PBE0-D3(BJ)//ωB97X-D3(BJ) predicts that gaseous Mn(MeCp)(CO)3 (name: tricarbonyl(methylcyclopentadienyl)manganese) (remark: the double hybrid and the other functionals disagree) has an adiabatic ionization energy of 7.49 eV. ωB97X-D3(BJ) gives gaseous InClI⁺ (singlet, cation of: chloroiodoindium) a harmonic wavenumber (mode 1 of 4 in ascending order) of 76 cm-1, a harmonic wavenumber (mode 2 of 4 in ascending order) of 77 cm-1, a harmonic wavenumber (mode 3 of 4 in ascending order) of 244 cm-1 and a harmonic wavenumber (mode 4 of 4 in ascending order) of 471 cm-1. transition-state theory on r²SCAN+rVV10 gives RuO4 adsorbed on a full inhibitor layer of benzotriazole (bound by benzotriazole + OH* → C6H4N3* + H2O; 2.1 per nm²) on a-SiO2 with an OH site density of 4.1 sites/nm² (surface cell area 1.45 nm², p = 10 Pa) (remark: not checked against measurements; one patch of a glass that a learned potential made; the slab has a lower form; with estimated vibrations) a log10 of the equilibrium fractional coverage by the intact molecule, ignoring reactions (250 °C) of -6.1. r²SCAN-D4/SMD//B3LYP-D4 with no outer waters and a literature proton hydration energy gives the aqueous equilibrium [MoO2(C2H4NO2)(C2H5NO2)(OH)] ⇌ [MoO3(C2H4NO2)(C2H5NO2)]⁻ + H⁺ (ligand, in any protonation state: glycinate) (remark: the same calculation in ωB97M-V/SMD missed its lab check; the method's mean absolute error on like measurements is 4.0 log units) a pKa at 25 °C of 6.4. LDA on r²SCAN+rVV10 geometries gives a slab model of the tetragonal Hf0.5Zr0.5O2 (001) surface (P42/nmc, free-standing, 6 cation layers) (indexed on a 3.6 × 3.6 × 5.2 Å cell, Hf and Zr in alternate planes, at +3% biaxial strain, bare, held to its symmetry) (remark: not checked against measurements; keeps its phase only while its symmetry is held) a surface energy (mean of both faces, relative to the equally strained crystal) of 1.67 J/m2, an energy relative to the bulk monoclinic (P21/c) phase without strain of 721.9 meV per cation and a magnitude of the difference between its faces' vacuum levels of 0.00 eV. ωB97M-V/C-PCM//B3LYP-D4 predicts that the aqueous oxidation of the Ge-Ge bond of Ge(GeH3)(SiH3)(OH)-GeH3 (a cluster model of SiGe) by peracetic acid (etchant conc. 1 M, single-step oxidation, 3 added explicit H₂O) (remark: this method missed its lab check; probably too high, as this functional overestimates saddles with a long O-O bond) has a Gibbs energy of the transition state relative to the separated reactants (3 Ge-O bonds form, Ge-Ge breaks and O-O breaks, 25 °C) of 134.4 kJ/mol. RPBE//r²SCAN+rVV10 gives an inhibitor layer of 1-hexyne (bound by BuCCH → C6H9* + ½ H2) on bare W(110) (1.48 nm² cell) (remark: r2SCAN+rVV10 missed its lab check on layers' densities and losses; the full layer's count is a toss-up) a reaction energy per added molecule (from 4.7 to 5.4 per nm²) of -0.21 eV and a reaction energy per added molecule (from 5.4 to 6.1 per nm²) of 0.69 eV. HISS gives interstitial H2 in amorphous In-Zn-O (In:Zn = 1:1) (electron chemical potential at the CBM, H2 gas reservoir) (remark: a learned potential made the glass; not checked against measurements) a standard deviation over sites beside voids of the formation energy (charge 0, where H2 stays whole) of 0.10 eV.